Simulation summary

With GW (G0W0 from PBE), we obtain for PbSnO2 (Cmc21) a calculated electronic band gap of 1.67 eV.

Calculations on ordered InP0.5Sb0.5 (R3m) (6 GPa) with DFT (PBEsol) (remark: doubtful) yield a D(E) averaged from about 0.2 eV below to about 0.2 eV above E_F of 0.050 states/eV per atom.

With DFT (PBE), we obtain for Sn2AlGaMn2 (P4mm) (collinear AFM, moments changing sign from one (100) plane to the next) a D(E) averaged from about 0.4 eV below to about 0.4 eV above E_F of 0.620 states/eV per atom, a highest spin moment of any atom of 2.854 μ_B and a ΔE vs. FM start of 56.48 meV per Mn atom.

With WC, we obtain for rock salt niobium nitride a mean Fermi speed of 8.984 10⁵ m/s.